According to rev-vdW-DF2, Au adatom on free-standing O-doped 1H-TaS$_2$ monolayer (one upper-face S replaced by O) (activated state for permeation through the membrane) has a signed height from the midplane of the layer, positive above of -0.89 angstrom, a Q$_B$(Au) of -0.04 e, a Hirshfeld moment on Au of 0.00 μ_B, a total magnetic moment of 0 μ_B, a nearest-neighbour Au–S distance of 2.35 angstrom and a nearest-neighbour Au–Ta distance of 2.93 angstrom.

At the r²SCAN+rVV10 level, a lone Mo atom on unsupported monolayer 1H-MoS$_2$ with one S vacancy on the upper face, under 2% in-plane biaxial tension (activated state for permeation through the membrane) (remark: the top is a crossing of two electronic states) shows a signed height from the midplane of the layer, positive above of -1.93 angstrom, a Q$_B$(Mo) of 0.88 e, a Hirshfeld moment on Mo of 1.71 μ_B, a total magnetic moment of 0 μ_B, a nearest-neighbour Mo–S distance of 2.20 angstrom and a shortest Mo–Mo interatomic distance of 2.60 angstrom.

According to r²SCAN+rVV10, a lone Rh atom on unsupported monolayer 1H-MoS$_2$ with one S vacancy on the upper face, under 2% in-plane biaxial tension (adsorption site on approach from below) (remark: this method missed its lab check) has a signed height from the midplane of the layer, positive above of -2.68 angstrom.

At the r²SCAN+rVV10 level, Cr adatom on a free-standing 1T-HfSe$_2$ monolayer containing a single top-layer Se vacancy (adatom arriving from the upper side, at its relaxed position) (remark: this method missed its lab check) shows a signed height from the midplane of the layer, positive above of 1.95 angstrom.

According to r²SCAN+rVV10, one Pt atom on free-standing monolayer GaS with one S vacancy in the upper face (at the transition state for passing through) (remark: the path crosses beside the opening) has a signed height from the midplane of the layer, positive above of -1.38 angstrom, a Q$_B$(Pt) of -0.38 e, a Hirshfeld moment on Pt of 0.00 μ_B, a total magnetic moment of 0 μ_B, a nearest-neighbour Pt–Ga distance of 2.38 angstrom and a nearest-neighbour Pt–S distance of 2.38 angstrom.

According to rev-vdW-DF2, single Ta atom on suspended single-layer 1H-TaS$_2$ with one V_S in the top face (activated state for permeation through the membrane) has a signed height from the midplane of the layer, positive above of -0.40 angstrom, a Q$_B$(Ta) of 1.38 e, a Hirshfeld moment on Ta of 0.00 μ_B, a total magnetic moment of 0 μ_B, a nearest-neighbour Ta–S distance of 2.38 angstrom and a shortest Ta–Ta interatomic distance of 2.72 angstrom.

According to r²SCAN+rVV10, one Mn atom on free-standing monolayer h-BN with a Stone-Wales defect (where it lands from above) (remark: this method missed its lab check; the atom heals the defect) has a signed height from the midplane of the layer, positive above of 1.98 angstrom.

According to r²SCAN+rVV10, one Al atom on free-standing monolayer 1H-WS2 with a vacancy of one W and three of its S neighbours (cut from the upper face) (where it lands from above) (remark: this method missed its lab check) has a signed height from the midplane of the layer, positive above of -0.06 angstrom.

According to r²SCAN+rVV10, single Mn atom on suspended single-layer 1H-MoTe$_2$ with one V_Te in the top face (adsorption site on approach from below) (remark: this method missed its lab check) has a signed height from the midplane of the layer, positive above of -1.67 angstrom.

According to r²SCAN+rVV10, Li adatom on freestanding 1T-PtSe$_2$ (monolayer) with an isolated Pt vacancy (adatom arriving from the upper side, at its relaxed position) (remark: this method missed its lab check) has a signed height from the midplane of the layer, positive above of 2.66 angstrom.

According to r²SCAN+rVV10, single Ti atom on unsupported 1H-phase WSe$_2$ monolayer with a W vacancy and three of the Se atoms bonded to it also missing, cut from the upper face (activated state for permeation through the membrane) has a signed height from the midplane of the layer, positive above of -0.20 angstrom, a Q$_B$(Ti) of 1.39 e, a Hirshfeld moment on Ti of 0.37 μ_B, a total magnetic moment of 2 μ_B, a nearest-neighbour Ti–Se distance of 2.44 angstrom and a nearest-neighbour Ti–W distance of 3.08 angstrom.

According to r²SCAN+rVV10, one Ag atom on free-standing monolayer 1H-WS2 with one S vacancy in the upper face (at the transition state for passing through) has a signed height from the midplane of the layer, positive above of -1.10 angstrom, a Q$_B$(Ag) of 0.04 e, a Hirshfeld moment on Ag of 0.03 μ_B, a total magnetic moment of 1 μ_B, a nearest-neighbour Ag–S distance of 2.28 angstrom and a nearest-neighbour Ag–W distance of 2.47 angstrom.

At the rev-vdW-DF2 level, Ru adatom on free-standing O-doped 1H-TaS$_2$ monolayer (one upper-face S replaced by O) (adsorption site on approach from below) (remark: the same calculation in r2SCAN+rVV10 missed its lab check) shows a signed height from the midplane of the layer, positive above of -1.75 angstrom.

According to rev-vdW-DF2, single Pb atom on suspended single-layer 1H-NbS$_2$ with one V_S in the top face (adatom arriving from the upper side, at its relaxed position) (remark: the same calculation in r2SCAN+rVV10 missed its lab check) has a signed height from the midplane of the layer, positive above of 2.65 angstrom.

At the r²SCAN+rVV10 level, Mo adatom on a free-standing 1T-HfS$_2$ monolayer containing a single top-layer S vacancy (adsorption site on approach from below) (remark: this method missed its lab check) shows a signed height from the midplane of the layer, positive above of -1.90 angstrom.

At the r²SCAN+rVV10 level, single Rh atom on suspended h-BN monolayer containing one Stone-Wales (5-7-7-5) defect (adatom arriving from the upper side, at its relaxed position) (remark: this method missed its lab check; the atom heals the defect) shows a signed height from the midplane of the layer, positive above of 1.73 angstrom.

At the r²SCAN+rVV10 level, Ru adatom on a free-standing 1T-TiS$_2$ monolayer containing a single top-layer S vacancy (activated state for permeation through the membrane) shows a signed height from the midplane of the layer, positive above of -0.05 angstrom, a Q$_B$(Ru) of 0.11 e, a Hirshfeld moment on Ru of 0.02 μ_B, a total magnetic moment of 1.95 μ_B, a nearest-neighbour Ru–S distance of 2.30 angstrom and a nearest-neighbour Ru–Ti distance of 2.43 angstrom.

According to r²SCAN+rVV10, single Na atom on S-deficient freestanding monolayer GaS, one S atom removed from the top surface (activated state for permeation through the membrane) has a signed height from the midplane of the layer, positive above of -1.48 angstrom, a Q$_B$(Na) of 0.82 e, a Hirshfeld moment on Na of 0.03 μ_B, a total magnetic moment of 1 μ_B, a nearest-neighbour Na–S distance of 2.42 angstrom and a nearest-neighbour Na–Ga distance of 2.52 angstrom.

At the r²SCAN+rVV10 level, single Cd adatom on a free-standing h-BN monolayer containing a single N vacancy (activated state for permeation through the membrane) shows a signed height from the midplane of the layer, positive above of -0.47 angstrom, a Q$_B$(Cd) of 0.49 e, a Hirshfeld moment on Cd of 0.14 μ_B, a total magnetic moment of 1 μ_B, a nearest-neighbour Cd–N distance of 2.04 angstrom and a nearest-neighbour Cd–B distance of 2.10 angstrom.

According to r²SCAN+rVV10, single Cs atom on suspended single-layer 1H-WSe$_2$ with one V_Se in the top face (adsorption site on approach from below) (remark: this method missed its lab check) has a signed height from the midplane of the layer, positive above of -4.59 angstrom.

At the r²SCAN+rVV10 level, single Mg atom on freestanding h-BN monolayer with a 21.8° tilt grain boundary of pentagon-heptagon (5-7) pairs containing N-N bonds (activated state for permeation through the membrane) (remark: the highest hop lies on one face, not in the crossing) shows a signed height from the midplane of the layer, positive above of 2.32 angstrom, a Q$_B$(Mg) of 0.64 e, a Hirshfeld moment on Mg of 0.49 μ_B, a total magnetic moment of 0 μ_B, a nearest-neighbour Mg–N distance of 2.08 angstrom and an E$_{def}$(sheet) of 1.64 eV.

At the r²SCAN+rVV10 level, single Cu atom on suspended single-layer 1H-WS$_2$ with one V_S in the top face (activated state for permeation through the membrane) shows a signed height from the midplane of the layer, positive above of -0.25 angstrom, a Q$_B$(Cu) of 0.09 e, a Hirshfeld moment on Cu of 0.14 μ_B, a total magnetic moment of 1 μ_B, a nearest-neighbour Cu–S distance of 2.17 angstrom and a nearest-neighbour Cu–W distance of 2.36 angstrom.

At the r²SCAN+rVV10 level, Na adatom on free-standing O-doped 1H-MoTe$_2$ monolayer (one upper-face Te replaced by O) (adatom arriving from the upper side, at its relaxed position) (remark: this method missed its lab check) shows a signed height from the midplane of the layer, positive above of 3.21 angstrom.

At the r²SCAN+rVV10 level, one Co atom on free-standing monolayer 1T-SnS2 with one S vacancy in the upper face (where it lands from below) (remark: this method missed its lab check) shows a signed height from the midplane of the layer, positive above of -1.99 angstrom.